Simulation summary

NiAs-type AlAs in P63/mmc, N substituting for As, 1 in 24 by r²SCAN (remark: doubtful) -> ΔE$_{sub}$ -0.1 eV
L12 Pt$_{3}$Ag, Sc on the Pt site, on 1 of 24 sublattice sites by r²SCAN -> ΔE$_{sub}$ -3.5 eV
MgAg$_{2}$Sn in #123, Al on the Sn site, on 1 of 8 sublattice sites by vdW-DF (remark: doubtful: it includes the strain energy of another functional's geometry) -> ΔE$_{sub}$ -0.2 eV
M'-yttrium tantalate in #13, Na on the Y site, on 1 of 4 sublattice sites by r²SCAN -> ΔE$_{sub}$ 10.2 eV
ordered In$_{0.375}$Al$_{0.625}$P in #160, S on the P site (site 1 of 8), on 1 of 24 sublattice sites by HSE06 (remark: doubtful: it includes the strain energy of another functional's geometry) -> ΔE$_{sub}$ 0.5 eV
two-layer pseudowollastonite (calcium metasilicate) in #15, Sb on the Si site (site 1 of 2), on 1 of 6 sublattice sites by OFR2 (remark: doubtful: it includes the strain energy of another functional's geometry) -> ΔE$_{sub}$ 6.1 eV
Cd$_{7}$SSe$_{2}$Te$_{4}$ in #8, Mn on the Cd site (site 4 of 7), on 1 of 14 sublattice sites by PBEsol -> ΔE$_{sub}$ 0.7 eV
orthorhombic lanthanum tantalate, Sb on the Ta site, on 1 of 4 sublattice sites by AM05 (remark: doubtful: it includes the strain energy of another functional's geometry) -> ΔE$_{sub}$ 5.1 eV
InGa$_{2}$Al$_{3}$Sb$_{6}$ in #6, Tl on the Ga site (site 1 of 2), on 1 of 8 sublattice sites by MACE-MPA-0+D3(BJ) (machine-learned potential) -> ΔE$_{sub}$ 0.7 eV
Mg$_{4}$Pd$_{5}$Cu in #123, Pt on the Pd site (next to 4 Cu, 4 Mg and 6 Pd), on 1 of 20 sublattice sites by r2SCAN+D3(BJ)-ATM -> ΔE$_{sub}$ -0.2 eV
TiAgZnIn in #99, Sn on the In site, on 1 of 8 sublattice sites by PBEsol -> ΔE$_{sub}$ 0.0 eV
NbMoSi2C4 in P3m1, Ta substituting for Mo, 1 in 4 by PET-MAD-S 1.6 (machine-learned potential) -> ΔE$_{sub}$ -1.0 eV